Computed values

crystal	system	theory	remark	result
a-HfO₂-coated a-SiO₂	Si atom (bonded to 3 O at 1.66 to 1.70 Å and 1 Hf at 2.86 Å; 1.4 Å from the defect's centre; 0.9 Å into the amorphous SiO2 from the interface) at an O vacancy (charge 0; 0.3 Å into the amorphous HfO2 from the interface) in a stack	HSE06	one small model of the interface	intrinsic-atomic-orbital (IAO) charge of Si (ground state) 1.03 e
the aqueous cleavage of the Si-O bond of SiF3-OH by OH⁻	3 further explicit waters, etchant at 1 mol/L, an alternative to the lowest path found, associative path	LC-ωPBE-D3(BJ)/SMD//B3LYP-D4	this method missed its lab check	Gibbs energy barrier at 25 °C (largest rise from the reactants or any minimum reached first) 61.1 kJ/mol
Si (silicon)	Te_Si-C_Si, charge 0, atom: Si with 3 Si at 2.32 to 2.35 Å and 1 Te at 2.58 Å, 2.6 Å from the defect	r2SCAN ΔSCF	such values missed their lab check; one k-point can split like atoms by about 0.3 eV; the frozen core may make Si's shifts 10 to 20% too large	core-level Si 2p binding-energy shift (relative to the perfect crystal) 0.48 eV; initial-state part of the Si 2p shift (relative to the perfect crystal) 0.57 eV; final-state (screening) part of the Si 2p shift (relative to the perfect crystal) -0.09 eV
gaseous SeH(OSiMe3)	-	PBE0-D3(BJ)	-	dipole moment 1.34 D; HOMO energy -6.54 eV; calculated HOMO-LUMO gap 5.40 eV; zero-point energy 322.2 kJ/mol; standard entropy at 298 K 425 J/(mol K); harmonic wavenumber of the strongest infrared band 861 cm-1
interstitial O₂ molecule in amorphous In-Ga-Zn oxide (In:Ga:Zn = 3:2:1)	void-adjacent site whose q = 0 configuration is triplet O₂ bound end-on to In, O–In = 2.39 Å, distal O not metal-bound	HISS	a learned potential made the glass; not checked against measurements, and a related check on crystals missed; one site in one model	transition level below conduction band (0/-2) 1.38 eV; transition level below conduction band (0/-1) 1.57 eV; transition level below conduction band (-1/-2) 1.19 eV
isolated system of one neutral carbon atom and one neutral rhenium atom	lowest-lying state found, measured from the free-atom dissociation limit	scalar-relativistic CCSD(T)	not checked against measurements	interaction energy (0.5 Å apart) 682.9 eV; interaction energy (0.6 Å apart) 378.9 eV; interaction energy (0.7 Å apart) 215.9 eV
the gas-phase dissociative electron attachment e⁻ + BCl2(StBu) → BCl(StBu) + Cl⁻	-	PBE0-D3(BJ)//ωB97X-D3(BJ)	not checked against measurements	thermochemical threshold energy at 0 K 1.34 eV
Au/Ru(0001) (single adatom)	-	PBEsol	the same calculation in r2SCAN+rVV10 missed its lab check on barriers	hopping diffusion barrier in the easiest direction 0.116 eV
Si0.5Ge0.5(100)-(2×1), with one H on each dimer atom	etch step (*Ge)(*GeH)(*Si)SiH + HCl(g) → (*Ge)(*Si)SiHCl + *GeH2 (HCl breaking the Si-Ge dimer bond), at a site where one Si atom starts bonded to H at 1.49, Si at 2.36, Ge at 2.40, Ge at 2.45 Å, 1.22 nm² cell	rev-vdW-DF2//r2SCAN+rVV10	not checked against measurements; one random arrangement of the alloy	adsorption energy before reaction (negative if bound) -0.15 eV; reaction energy (from the separated reactants to the product) -0.81 eV
TiI₄ adsorbed on the fluorinated α-Al₂O₃(0001) surface with a bridging F density of 15.3 nm⁻²	molecularly adsorbed at 0.73 per nm²	RPBE-D3//r2SCAN+rVV10	not checked against measurements	adsorption energy (negative if bound) -0.52 eV
wurtzite GaN co-doped with Zn (4.17% of cation sites) and Ta (2.08% of cation sites)	relaxed lattice parameters and positions (zero stress), one Ga₄₅Zn₂TaN₄₈ SQS, no configurational averaging	HSE06	the same calculation in r2SCAN+rVV10 missed its lab check	optical permittivity perpendicular to c 5.17; optical permittivity along c 5.33
adsorbed CH₂C(CH₂)NC on the Ni-terminated (100) surface of δ-Ni₂Si (axis convention b < a < c)	-	rev-vdW-DF2	-	net Bader charge on the adsorbate -0.41 e; work function change on adsorption (one adsorbate per 1.05 nm²) -0.25 eV; highest harmonic wavenumber of the adsorbate 3132 cm-1